Simulation summary

r2SCAN gives monoclinic Ti<sub>7</sub>GeO<sub>16</sub> (space group Cm, no. 8) a cell volume per atom of 11.3 Å³/atom.